We ran DFT-PBEsol on the (001) facet of diiron nitride (Fe2N) [Pbcn, no. 60] (thickness t = 4.7 Å) and found that its magnetic moment per atom is 1.2 μB/atom.